Simulation summary

Formula, Symmetry, Case, Functional, Remark, Result
gas-phase reaction SnH3(iBu) → SnH4 + Me2C=CH2, -, -, ωB97M-V//PBE0-D3(BJ), not checked against measurements, "enthalpy of reaction at 298 K 84.8 kJ mol⁻¹; ΔG (298 K, 1 bar) 45 kJ mol⁻¹; ΔG (500 K, 1 bar) 16 kJ mol⁻¹; ΔG (700 K, 1 bar) -12 kJ mol⁻¹"
the gas-phase ion-pair formation e⁻ + GeCl2I → GeCl2⁺ + I⁻ + e⁻, -, -, ωB97M-V//ωB97X-D3(BJ), not checked against measurements, 0 K thermochemical threshold energy 7.85 eV
α-cristobalite-type SiO2(101) with a surface fluorine concentration of 4.9 × 10¹⁸ atoms m⁻², -, "surface Si atom (bonded to F and 2 O, and to O of the adsorbate; 1.5 Å below the adsorbate-free surface's top heavy atom) beside adsorbed atomic O, adsorbate coverage of 0.61 per nm²", r2SCAN ΔSCF on r2SCAN+rVV10 geometries, "its lab check passed, but had no case like this; a bond of the surface opens", "EB(Si 2p3/2) (adsorbate-free surface E_vac = 0, calibrated to one experimental line) 110.02 eV; Si 2p3/2 BE shift from the substrate signal 0.24 eV; initial-state Si 2p3/2 chemical shift referenced to the substrate signal 0.09 eV; final-state term of ΔEB(Si 2p3/2) relative to the substrate peak 0.15 eV"
unfunctionalized TiN(100), -, "ordered monolayer of the amine C6H7N (R-NH2 → RNH2*, R = phenyl), 2-molecule cell, 3.2 molecules/nm²", BEEF-vdW on rev-vdW-DF2 geometries, this kind of calculation missed its lab check; such changes were mostly too negative, work function difference (coated minus uncoated) -0.80 eV
"clean Si(001)-2×1, with one P atom in the nearest like top site that isn't bonded to the site", -, "reaction PH3(g) → PH2* + H* (dissociative adsorption) at the two atoms of one dimer (bare Si and bare Si), 2.36 nm² cell", transition-state theory on r2SCAN+rVV10, this method missed its lab check on barriers, log10 of the gas-surface reaction rate in s⁻¹ per free site at a reactant gas pressure of 1 Torr and 1000 °C 4.5
Si-Si dimer bond cleavage step of silicon etching by aqueous HF2⁻ (modeled at SiH-Si in a cage of nine Si atoms cut from Si(100) and capped with H), -, "3 additional explicit H₂O, etchant at 1 mol L⁻¹, associative reaction path", LC-ωPBE-D3(BJ)/SMD//B3LYP-D4, this method missed its lab check, "Gibbs energy change ΔG for forming the prereaction complex from the separated reactants at 25 °C 28.9 kJ mol⁻¹; Gibbs free energy change at 25 °C from the separated reactants to transition state 1 (Si-F bond-forming step) 78.0 kJ mol⁻¹; free energy of intermediate 1 (adduct) at 25 °C with respect to the separated reactants 71.7 kJ mol⁻¹; G_rel of intermediate 2 after bond scission and attachment of a new group to the center (25 °C, reference: separated reactants) 95.8 kJ mol⁻¹; Gibbs free energy of TS3 (H transfer) relative to the separated reactants at 25 °C 93.2 kJ mol⁻¹; Gibbs free energy of the product complex relative to the separated reactants at 25 °C -39.5 kJ mol⁻¹"
"hydroxylated (010) face of beta-Ga2O3, originally bearing 5.8 terminal and 5.8 bridging OH per square nanometer, of which 8.7 per square nanometer are replaced by fluorine", -, simulation cell with a 1.37 nm² cross-section parallel to the surface, r2SCAN+rVV10, "a rebuilt layer, which a real surface needn't reach", valence band maximum of the slab's upper half relative to vacuum -8.63 eV; E_CBM − E_vac for the slab's top half -5.09 eV
zinc-blende BP, F-43m, "As on P's site, neutral", r2SCAN, -, radial distance R of the 4 nearest B atoms from As 2.04 angstrom; longitudinal force constant ΦL(As–B) for the 4 B atoms nearest to As 9.6 eV/Å²
ordered Hf0.5Zr0.5O2, Pc, "N(i), polar orthorhombic, layer-by-layer Hf/Zr ordering on (001), defect charge -1, O site (nearest neighbors: 2 Zr at 2.04–2.16 Å, 1 Hf at 2.13 Å)", r2SCAN, -, Bader effective charge of an individual Hf atom at a distance of 4.9 Å from the defect center 2.65 e
cadmium interstitial in amorphous SiO2, -, "in charge state +2, EF = (E_VBM + E_CBM)/2, averaged over the most favourable site per cell", PBEsol on r2SCAN geometries, not checked against measurements; a learned potential made the glass, solution energy referenced to bulk Cd 3.19 eV; solution energy (atomic Cd reference) 2.00 eV
gaseous butane, -, "C atom (bonded to 2 H and 2 C; one of 2 alike), isolated-molecule calculation", r2SCAN+rVV10, -, internuclear distance of the carbon-hydrogen bond 1.10 angstrom; internuclear distance of the carbon-carbon bond 1.52 angstrom
gas-phase dissociative ionization e⁻ + ZnEt(OEt) → ZnEt⁺ + OEt + 2 e⁻, -, -, ωB97M-V//ωB97X-D3(BJ), not checked against measurements; a structure keeps a stray imaginary mode, 0 K thermochemical threshold energy 10.60 eV
gaseous tris(dimethylamido)(methyl)tin (SnMe(NMe2)3), -, "N atom (bonded to 2 C and Sn; one of 3 alike), isolated molecule", RPBE ΔSCF on r2SCAN+rVV10 geometries, -, nitrogen 1s ionisation energy referred to the vacuum level and calibrated against one measured line 403.19 eV; N 1s BE shift from N with 3 bonded H neighbors in NH3 vapor -2.33 eV
"hydroxylated anatase TiO2(001), with 4.7 terminal OH per nm², after replacing 1.6 OH per nm² by Br", -, 1.28 nm² cell, r2SCAN+rVV10, "a rebuilt layer, which a real surface needn't reach", "modification-induced vacuum level shift, measured against the potential deep inside the slab 0.23 eV"
bare Co(0001), -, "band of the antisymmetric deformation of CH3 bonded to C (2 modes per cell) at the reacting site after the step EtSH → SEt* + H* (EtSH dissociates at a bond to H), 0.8 nm² cell", PBEsol, such values missed their lab check in r2SCAN+rVV10; the product may have lower forms, harmonic band position averaged over modes with intensities as weights 1406 cm⁻¹
free-standing (100)-cut membrane of rutile-structured GeO2 (P42/mnm) comprising 4 cationic layers, -, uncovered surfaces, r2SCAN on r2SCAN+rVV10 geometries, not checked against measurements, surface energy per unit area (mean of both faces) 1.19 J m-2; total energy referenced to the bulk rutile structure (space group P42/mnm) 471.5 meV per cation; unsigned vacuum potential jump ΔV_vac between opposite faces 0.00 eV
gas-phase reaction SnCl3(acac) → SnCl3 + acac, -, acac: acetylacetonato, PBE0-D3(BJ), -, "d_min(Sn-O) to the leaving ligand in the reactant 2.052 angstrom; r_max(Sn–O), leaving ligand, reactant 2.122 angstrom; sum of Wiberg-Mayer bond orders to the leaving ligand 0.88; q_Bader(leaving ligand) in the reactant -0.60 e; vertical bond dissociation energy, electronic energy only 378 kJ mol⁻¹"
a-In-Ga-O (cation ratio In:Ga = 1:1), -, "In atom (bonded to 5 O and 1 H; to 5 O without the defect; 2.13 Å from the defect) at an O vacancy holding two H (charge 0; as two H on metals; the missing O was bonded to 1 In and 2 Ga; nearest metals Ga at 1.9 Å, Ga at 2.0 Å, In at 2.2 Å, In at 3.2 Å and Ga at 3.2 Å)", HSE06 on r2SCAN geometries, "such values missed their lab check, which had only other elements; a learned potential made the glass", ¹¹⁵In quadrupolar coupling constant C_Q -165 MHz
the gas-phase dissociative electron attachment e⁻ + SnEt → Sn + C2H5⁻, -, -, PBE0-D3(BJ)//ωB97X-D3(BJ), not checked against measurements; an atom's spin-orbit lowering may be too small, 0 K thermochemical threshold energy 2.39 eV
interstitial F at the coherent interface of C54 TiSi2(001) with O-terminated α-quartz SiO2(0001), -, "one solute atom per 0.59 nm², matched at 1:1 surface cells, rotated by 0.1°, SiO2 strained by -2.9% and -3.4%, with a the shortest axis and c the longest", PBEsol, "not checked against measurements; an idealized interface, with no sites tried inside the SiO2", energy of the solute at its most stable segregation site minus that at an interstitial site in bulk TiSi2 -3.73 eV
oxidation of the Ge-Ge bond in the SiGe cluster model Ge(GeH3)(SiH3)(OH)-GeH3 by aqueous H2O2, -, "extra explicit H2O: 3, etchant: 1 M, path: alternative to the lowest found, mechanism: one-step oxidation", PBE0-D3(BJ)/SMD//B3LYP-D4, this method missed its lab check; ωB97M-V's barriers for Ge and SiGe are far above those from measured etch rates, Δ‡G at 25 °C (greatest increase from the reactants or any preceding local minimum) 135.5 kJ mol⁻¹
Sc-substituted GaN in the rocksalt structure (Sc cation-site fraction 25%), -, "σ = 0, single SQS configuration, Ga36Sc12N48", PBEsol, the same calculation in HSE06 missed its lab check, computed band gap (counting any defect levels) 1.47 eV
self-trapped holes (a peroxide at charge +2) in amorphous In-Zn oxide (In:Zn = 1:1), -, "on atoms within a few Å of an O site at the top of the valence band, originally bonded to Zn at 1.90 Å, Zn at 1.92 Å, In at 2.13 Å, Fermi level at the conduction band minimum, against the perfect film", HISS, "a learned potential made the glass; not checked against measurements, and a related check on crystals missed; one site in one model; includes a lasting rearrangement of the glass", formation energy at charge +2 3.44 eV
the reaction IrCl(CO)3* → Ir(CO)3* + Cl* on Ir(111), -, -, RPBE//rev-vdW-DF2, this method puts whole depositions too far uphill, ΔrE for separately adsorbed species -0.35 eV